| compound | system | theory | remark | result |
|---|---|---|---|---|
| amorphous SiO2 with 4.1 OH per nm² | C atom (in C8H20HfO4; bonded to 3 H and C; C-C 1.52 Å; one of 3 alike) of reacted Hf(OEt)4 (split into C6H15HfO3 (on O) and C2H5O (on Si)), coverage 0.34 per nm² | HSE06 ΔSCF on r²SCAN+rVV10 geometries | its lab check passed, but had no case like this; one small patch, and a learned potential made the glass; the surface is metastable, as it has a lower form; other products may be lower | EB(C 1s) (adsorbate-free surface E_vac = 0, calibrated to one experimental line) 289.69 eV |
| bare β-Si3N4(0001) | C atom (in CH3; bonded to 3 H, and to Si of the surface; one of 3 alike) of reacted AlMe3 (split into Al (on N) and 3 × CH3 (on Si)), coverage 0.67 per nm² | PBEsol ΔSCF on r²SCAN+rVV10 geometries | its lab check passed, but had no case like this; the surface is metastable, as it has a lower form; other products may be lower | EB(C 1s) (adsorbate-free surface E_vac = 0, calibrated to one experimental line) 289.49 eV |
| clean GaAs(110) | C atom (bonded to H and 2 C) of intact adsorbed acetylacetone (enol), coverage 0.74 per nm² | HSE06 ΔSCF on r²SCAN+rVV10 geometries | its lab check passed, but had no case like this; less sure, as electrons probably drifted into a level that the hole pulls down | EB(C 1s) (adsorbate-free surface E_vac = 0, calibrated to one experimental line) 290.12 eV |
| H-terminated Si(100)-(2×1) (one H per dimer atom) | C atom (in CH3O; bonded to 3 H and O) of reacted HCHO (turned into CH3O (with H from the slab, on Si)), coverage 0.85 per nm² | r²SCAN ΔSCF on r²SCAN+rVV10 geometries | other products may be lower | EB(C 1s) (adsorbate-free surface E_vac = 0, calibrated to one experimental line) 290.90 eV |
| bare Mo(110) surface | C atom (in C3H9Si; bonded to 3 H and Si) of reacted SiMe3Cl (split into C3H9Si (on Mo) and Cl (on Mo)), coverage 0.89 per nm² | r²SCAN ΔSCF on r²SCAN+rVV10 geometries | its lab check passed, but had no case like this; other products may be lower | binding energy of the C 1s photoemission line (zero at the Fermi level, calibrated using one measured line) 283.82 eV |
| clean RuAl(110) | C atom (bonded to H and 2 C, and to Ru of the surface) of intact adsorbed Ru(EtCp)2, coverage 1.00 per nm² | PBEsol ΔSCF on r²SCAN+rVV10 geometries | its lab check passed, but had no case like this; partly dissociated, with a bond stretched by over 18%; at best metastable, as a reacted form is lower | binding energy of the C 1s photoemission line (zero at the Fermi level, calibrated using one measured line) 284.52 eV |
| bare Ru(0001) surface | C atom (in C4H12N2Ti; bonded to 3 H and N; one of 4 alike) of the adsorbed product of the step Ti(NMe2)3* → Ti(NMe2)2* + NMe2* (earlier: Ti(NMe2)4 dissociates at its bond to NMe2), coverage 0.99 per nm² | RPBE ΔSCF on r²SCAN+rVV10 geometries | its lab check passed, but had no case like this; the product may have lower forms | binding energy of the C 1s photoemission line (zero at the Fermi level, calibrated using one measured line) 285.35 eV |
| clean TiN(100) | C atom (bonded to 3 H and C; one of 3 alike) of intact adsorbed NEt3, coverage 0.86 per nm² | PBEsol ΔSCF on r²SCAN+rVV10 geometries | its lab check passed, but had no case like this; the hole is probably overscreened in this small cell | binding energy of the C 1s photoemission line (zero at the Fermi level, calibrated using one measured line) 286.16 eV |
| am-HfO2 with a surface OH concentration of 6.7 per nm² | C atom (bonded to 2 O and C, and to O of the surface) of intact adsorbed CF3COOH, coverage 0.84 per nm² | PBEsol ΔSCF on r²SCAN+rVV10 geometries | its lab check passed, but had no case like this; one small patch, and a learned potential made the glass; at best metastable, as a reacted form is lower; a bond of the surface opens | EB(C 1s) (adsorbate-free surface E_vac = 0, calibrated to one experimental line) 293.87 eV |
| bare W(110) surface | C atom (in C8H10O2Ru; bonded to O and Ru, and to 3 W of the surface) of the adsorbed product of the step Ru(dmbd)(CO)3 → Ru(dmbd)(CO)2* + CO* (dmbd = 2,3-dimethylbutadiene), coverage 0.88 per nm² | r²SCAN ΔSCF on r²SCAN+rVV10 geometries | its lab check passed, but had no case like this; the product may have lower forms | binding energy of the C 1s photoemission line (zero at the Fermi level, calibrated using one measured line) 284.52 eV |
| surface-hydroxylated (0001) α-Al2O3 (areal density of bridging OH = 15.3 nm⁻²) | C atom (in C6H6N; bonded to H and 2 C; one of 5 alike) of the adsorbed product of the step OH* + aniline → NHPh* + H2O, coverage 0.73 per nm² | PBEsol ΔSCF on r²SCAN+rVV10 geometries | the product may have lower forms | EB(C 1s) (adsorbate-free surface E_vac = 0, calibrated to one experimental line) 288.40 eV |
| clean AlN(10-10) | C atom (bonded to 2 O and C, and to N of the surface) of intact adsorbed acetic acid, coverage 1.08 per nm² | r²SCAN ΔSCF on r²SCAN+rVV10 geometries | its lab check passed, but had no case like this; at best metastable, as a reacted form is lower | EB(C 1s) (adsorbate-free surface E_vac = 0, calibrated to one experimental line) 292.64 eV |